Computed values

zirconium aluminum telluride Zr$_{6}$AlTe$_{2}$ (P$\bar{6}$2m); r²SCAN; mean Bader atomic volume of zirconium: 19.0 Å3; mean Bader atomic volume of aluminum: 22.7 Å3; mean Bader atomic volume of tellurium: 31.1 Å3
intermetallic Fe$_{2}$HfSn (Fm$\bar{3}$m); r²SCAN; mean Bader atomic volume of iron: 14.5 Å3; mean Bader atomic volume of hafnium: 14.1 Å3; mean Bader atomic volume of tin: 19.4 Å3